At the r2SCAN+rVV10 level, the reaction MoCp2H2 → MoH(C5H5)2* + H* (MoCp2H2 = bis(cyclopentadienyl)dihydridomolybdenum) at a full inhibitor layer of butanethiol (bound by BuSH → C4H9* + S* + ½ H2; 2.7 per nm²) on clean W(110) (1.48 nm² supercell) (remark: a spectator ligand has slipped on or left its metal; an unconfirmed saddle; the inhibitors move aside, over an unknown barrier) shows a reacting Mo-H distance at the transition state of 2.10 Å and a reacting H-W distance at the transition state of 2.22 Å.